{"compound": "CoRu", "space_group": "R-3m, no. 166", "system": "at the lattice parameters of CoFe", "method": "r²SCAN+rVV10", "net magnetic moment μ [μB/atom]": 0.57}